Calculated properties

formula; space group; case; functional; remark; result
AlSb; F-43m; (211) surface; DFT (r2SCAN); may be polar; E_surf 0.9 J m-2
Al4CuCa; Cmcm, no. 63; -; r2SCAN+rVV10; -; "calculated density 3.30 g/cc; E_hull (compound itself excluded from the hull) 22 meV/atom; cohesive energy E_c 3.83 eV per atom; density of states at the Fermi energy 0.24 per eV per atom"
Mg3ZnN; Pm-3m; -; isotropic Eliashberg theory in r2SCAN; -; superconducting critical temperature T_c (isotropic Migdal–Eliashberg, r2SCAN, with any spin–orbit coupling correction) 0.4 K
Ni2GeO4; Fd-3m; temperature: 600, mass of: Ge, mass: 180.9; Boltzmann equation in r2SCAN+U, with Ge's mass set to 180.9; without scattering by spins; "directionally averaged κ_L at 600 K from the r2SCAN+U phonon BTE with one element's mass altered 14.54 W/m-K; maximum directional κ_lat at T = 600 K from the phonon BTE with r²SCAN+U force constants and an artificial mass for one element 14.54 W/m-K; κ_lat along the lowest-conductivity axis (T = 600 K, BTE, r²SCAN+U, mass of one atomic species changed) 14.54 W/m-K; ratio of highest to lowest directional lattice thermal conductivity at 600 K from the Boltzmann transport equation with r2SCAN+U and a modified atomic mass for one element 1.00; average κ_L without isotope scattering at 600 K (r2SCAN+U BTE, one element's mass changed) 14.94 W/m-K; κ_lat(600 K) along the a axis from the BTE with r2SCAN+U force constants and mass substitution on one element 14.54 W/m-K"